Calculated properties

compound	space group	system	functional	result	experimental value
W3ZrS8	P-6m2	Cl replacing S (site 1 of 4), 1 in every 24 substituted	PBE+D3(BJ)	unit cell dimension a 3.240 Å; lattice constant c 24.12 Å; mean distance between the dopant and its 3 nearest neighbours 2.520 Å; relative change in volume per atom -0.172 %	-
rocksalt silver monochloride	Fm-3m	(001) slab, 10.9 Å thin film	LDA	ionisation energy 5.7 eV	AgCl (Fm-3m): ionisation energy = 6 eV (photoemission threshold)